DFT results

Mg3La3Pt2Pd [P-62m], (10-10) surface, 13.2 Å film; HSEsol; theoretical band gap 0.0 eV